DFT results

L-antimony(III) oxyfluoride by PBEsol => calculated band gap 3.15 eV
TaMoTe4 [P-3m1] by revPBE => calculated band gap 0.00 eV
Cd3Mg4O7 [Imm2], +1% [010] uniaxial strain, lateral dimensions fixed by r2SCAN => calculated band gap 1.66 eV
BaHg2Si2S7 [Pc] by HSE06@PBE => calculated band gap 2.92 eV
RhCu [P-6m2] by r2SCAN+rVV10 => calculated band gap 0.00 eV
YAl5N6 [P3m1], +3% biaxial strain in the (11-20) plane by LDA => calculated band gap 2.49 eV
barium iron tantalate [P4/mmm], ferromagnetic (001) sheets with alternating magnetization by PBE => calculated band gap 0.00 eV
TiVTe4, 2D sheet by HSE06 => calculated band gap 0.00 eV
TiSnSe4 [Cmmm] by SCAN => calculated band gap 0.00 eV
MoReS2Se2 [Cm], +3% (100) biaxial strain, out-of-plane dimension fixed by PBE+D3(BJ) => calculated band gap 0.00 eV
gallium(II) sulfide, 2D sheet by PW91 => calculated band gap 2.37 eV
MgSn5O6 [Cm], under 3 GPa pressure by HSE06@PBE => calculated band gap 0.85 eV